Simulation summary

PBE run on As5 Mn5 Sr4 in Amm2 finished: magnetization M = 1.0 μB per atom
PBEsol run on spinel MgIn2O4, at a pressure of 10 GPa finished: unit-cell parameter a = 8.772 Å, crystal density = 6.257 g/cc, avg. NN distance rNN = 2.022 Å, min. In–1NN distance = 2.153 Å, longest In–neighbour distance in the first coordination sphere = 2.153 Å, volumetric strain = -5.945 %; vs experimental value: MgIn2O4 (spinel, Fd-3m) at ambient pressure: a = 8.81 Å
PET-OMat-S (machine-learned potential) run on NbFeSb half-Heusler (remark: without LO-TO splitting) finished: ω_max(Γ) = 268 1/cm
RPBE run on Al2 Ir1 in P4/mmm, +0.5% [110] uniaxial strain finished: mean atomic volume = 18 A^3/atom
r2SCAN run on SrCrGe2O7 in Cmcm finished: max. atomic spin moment ms = 2.040 Bohr magnetons
rSCAN run on Cd1 S2 Sn1 in P4/nmm (remark: doubtful: it includes the strain energy of another functional's geometry) finished: formation enthalpy = -0.4 eV/atom
PET-MAD-S 1.6+D3(BJ) (machine-learned potential) run on Ge1 Hf1 O8 Si1 Zr1 in I-4, (001) in-plane biaxial strain of -0.8% finished: strain-induced change in total energy = 2.068 meV per atom, mean biaxial stress (tension positive) = -4.180 GPa
PBE run on Mg1 O3 Ti1 in P4mm (remark: doubtful) finished: orientationally averaged effective hole mass (harmonic average) = 1.408 m_e
TASK run on CdCl2-type NiCl2, (0001) in-plane biaxial strain of +1% finished: magnetization M = 0.7 μB per atom
PET-OMat-S (machine-learned potential) run on Pb1 Se1 Te1 Zn1 in P3m1 finished: formation enthalpy = -0.4 eV/atom
PBE+D3(BJ) run on Zn2PBr in R3m, +2% biaxial strain in the (0001) plane, other dimensions held finished: strain-induced change in total energy = 7.427 meV per atom, mean biaxial stress (tension positive) = 2.576 GPa
PBE run on Br2 Cl1 I1 In2 Tl2 in P4mm, -2.4% [110] uniaxial strain finished: mean atomic volume = 35 A^3/atom